{"compound": "magnesium cadmium selenide (MgCdSe₂)", "space_group": "R3m, #160", "system": "Se(Cd) center", "method": "r2SCAN+rVV10 with HSE06 band edges", "remark": "further charges may be stable", "(2+/+) level relative to the valence band maximum [eV]": 0.25, "(2+/+) level's depth below the conduction band minimum [eV]": 2.06, "(+/0) level relative to the valence band maximum [eV]": 0.63, "(+/0) level's depth below the conduction band minimum [eV]": 1.68, "(0/2−) level relative to the valence band maximum [eV]": 1.76, "(0/2−) level's depth below the conduction band minimum [eV]": 0.55}
{"compound": "GeAsTe₂ (111)", "space_group": "Pmmm, #47", "system": "outermost layer a half-occupied layer of AsTe, subsurface GeTe", "method": "r2SCAN+rVV10", "outward relaxation of surface As atoms relative to the slab center [Å]": -0.42, "outward relaxation of surface Te atoms relative to the slab center [Å]": -0.04}
{"compound": "In₄AsP₃", "space_group": "P4̄3m, #215", "system": "O(P) center", "method": "r2SCAN+rVV10 with HSE06 band edges", "FWHM at 300 K of the luminescence from hole capture by a centre of charge 0 [eV]": 0.21}
{"compound": "KDyS2", "space_group": "R-3m", "system": "Ba on K's site", "method": "hybrid DFT (HSE06)", "remark": "4f levels left out", "(+/0) level relative to the valence band maximum [eV]": 3.15, "(+/0) level's depth below the conduction band minimum [eV]": 0.06}
{"compound": "mercury phosphide (HgP₂)", "space_group": "Pna2₁, #33", "system": "N(P) center, site 4a at 0.01 0.73 0.15, in the growth that favours it most", "method": "r2SCAN with HSE06 band edges", "remark": "further charges may be stable", "formation energy for EF in the middle of the band gap [eV]": 1.87}
{"compound": "MgZnS2", "space_group": "Pmc21", "system": "Fe on Mg's site", "method": "r2SCAN with HSE06 band edges", "no. of unpaired electrons for defect charge +1": 5, "no. of unpaired electrons for defect charge 0": 4, "no. of unpaired electrons for defect charge -1": 3}
{"compound": "C₄H₁₂N₂O₁₀P₂V₂ (011)", "space_group": "P2₁/c, #14", "system": "outermost layer O, subsurface H", "method": "r2SCAN+U+rVV10", "on-site magnetic moment μ of the outermost V atoms [Bohr magnetons]": 0.69}
{"compound": "zirconium titanium arsenide (ZrTiAs)", "space_group": "I4/mmm, #139", "system": "(101)-oriented surface, outermost layer a half-occupied layer of Ti, subsurface Zr", "method": "DFT (r2SCAN)", "direction-averaged surface stress (tensile positive) [N/m]": 2.0}
{"compound": "Ca₄Ir₀.₇₅Pd₀.₂₅O₆", "space_group": "R3̄c, #167", "system": "chemically disordered alloy", "method": "DFT (r2SCAN)", "mean nearest-neighbour Ir–O distance [Å]": 2.03, "mean nearest-neighbour Pd–O distance [Å]": 2.02}
{"compound": "yttrium scandium oxide (YSc₃O₆)", "space_group": "Ia3̄, #206", "system": "Zr(Sc) center", "method": "DD-RSH-CAM", "(+/−) level relative to the valence band maximum [eV]": 6.10, "(+/−) level's depth below the conduction band minimum [eV]": 0.97}
{"compound": "nickel rhodium arsenide (NiRhAs)", "space_group": "P4/nmm, #129", "system": "(111)-oriented surface, outermost layer As, subsurface Rh", "method": "DFT (r2SCAN)", "WF [eV]": 4.9}
{"compound": "strontium calcium iridium oxide (Sr₃CaIr₂O₉)", "space_group": "P2₁/c, #14", "system": "(100)-oriented surface, outermost layer a half-occupied layer of Ca, subsurface O and Sr", "method": "DFT (r2SCAN)", "on-site magnetic moment μ of the outermost Ir atoms [Bohr magnetons]": 0.78}
{"compound": "NaPbB5O9", "space_group": "P21/c", "system": "B vacancy, site 4e at 0.41 0.56 0.13, in the growth that favours it most", "method": "r2SCAN with HSE06 band edges", "formation energy (charge +2, Fermi level at VBM) [eV]": 1.43, "formation energy (charge +1, Fermi level at VBM) [eV]": 1.89, "formation energy (charge 0, Fermi level at VBM) [eV]": 3.85, "formation energy (charge -1, Fermi level at VBM) [eV]": 6.05, "formation energy (charge -2, Fermi level at VBM) [eV]": 9.37, "formation energy (charge -3, Fermi level at VBM) [eV]": 12.16}
{"compound": "TiScSbO₆ (0001)", "space_group": "P3̄1c, #163", "system": "outermost layer a half-occupied layer of Sc, subsurface 3 O, from the bulk band edges", "method": "hybrid DFT (HSE06)", "ionization energy [eV]": 9.5}
{"compound": "copper tantalum telluride (Cu₃TaTe₄)", "space_group": "P4̄3m, #215", "system": "Teᵢ center, in the growth that favours it most", "method": "r2SCAN+rVV10 with HSE06 band edges", "remark": "further charges may be stable", "formation energy for EF in the middle of the band gap [eV]": 2.60}
{"compound": "MgTiIrAl", "space_group": "F-43m", "system": "B on Al's site, in the growth that favours it most", "method": "r2SCAN with HSE06 band edges", "formation energy (charge 0, Fermi level at VBM) [eV]": 3.14, "formation energy (charge -1, Fermi level at VBM) [eV]": 4.25, "formation energy (charge -2, Fermi level at VBM) [eV]": 5.53}
{"compound": "beta-silver metavanadate", "space_group": "Cm, No. 8", "system": "substitutional thulium on the silver site, 2a position with (x, y, z) = (0.3, 0, 0.91)", "method": "r2SCAN with HSE06 band edges", "remark": "further charges may be stable", "FWHM at 300 K of the luminescence from hole capture by a centre of charge +1 [eV]": 0.38}
{"compound": "CdCuAgGeSe₄", "space_group": "I4̄, #82", "system": "Cd(Ag) center, in the growth that favours it most", "method": "r2SCAN+rVV10 with HSE06 band edges", "formation energy (charge +1, Fermi level at VBM) [eV]": -0.33, "formation energy (charge 0, Fermi level at VBM) [eV]": 0.48}
{"compound": "calcium gallium germanide (CaGaGe)", "space_group": "P6₃/mmc, #194", "system": "(0001)-oriented surface, outermost layer Ga, subsurface Ge", "method": "DFT (r2SCAN)", "WF [eV]": 4.3}
{"compound": "Ca2BiGaO6", "space_group": "P21/c", "system": "N on O's site, site 4e at 0.36 0.21 0.05", "method": "r2SCAN with HSE06 band edges", "no. of unpaired electrons for defect charge +3": 0.00, "no. of unpaired electrons for defect charge +2": 1, "no. of unpaired electrons for defect charge +1": 0.00, "no. of unpaired electrons for defect charge 0": 1, "no. of unpaired electrons for defect charge -1": 0.00}
{"compound": "Cu₂ZnSi₀.₂₅Ge₀.₇₅Te₄", "space_group": "I4̄2m, #121", "system": "chemically disordered alloy", "method": "r2SCAN+rVV10", "alloy mixing energy E_mix [meV/atom]": 0.2, "ΔH_mix/[x(1 − x)] [eV per shared site]": 0.010, "density ρ [g/cm^3]": 5.96, "relative excess volume V^E/V_Vegard [%]": 0.0}
{"compound": "Ca₅Ge₃O₁₁ (001)", "space_group": "P1̄, #2", "system": "outermost layer 2 O, subsurface Ca, a half-occupied layer of Ca and Ge, from the bulk band edges", "method": "hybrid DFT (HSE06)", "conduction band minimum below the vacuum level [eV]": 1.0}
{"compound": "cubic Sc2O3", "space_group": "Ia-3", "system": "Si on Sc's site next to Zr on Sc's site", "method": "DFT (r2SCAN)", "binding energy of the complex ((Si(Sc)-Zr(Sc))[2+] formed from Si(Sc)[+] + Zr(Sc)[+], energy cost of separating the pair) [eV]": -0.19, "binding energy of the complex ((Si(Sc)-Zr(Sc))[+] formed from Si(Sc)[+] + Zr(Sc)[0], energy cost of separating the pair) [eV]": 0.28, "binding energy of the complex ((Si(Sc)-Zr(Sc))[0] formed from Si(Sc)[−] + Zr(Sc)[+], energy cost of separating the pair) [eV]": 0.42, "binding energy of the complex ((Si(Sc)-Zr(Sc))[−] formed from Si(Sc)[−] + Zr(Sc)[0], energy cost of separating the pair) [eV]": 0.29, "binding energy of the complex ((Si(Sc)-Zr(Sc))[2−] formed from Si(Sc)[−] + Zr(Sc)[−], energy cost of separating the pair) [eV]": 0.07}
{"compound": "europium carbide (EuC₂)", "space_group": "I4/mmm, #139", "method": "DFT (r2SCAN)", "calculated band gap Eg [eV]": 0.0}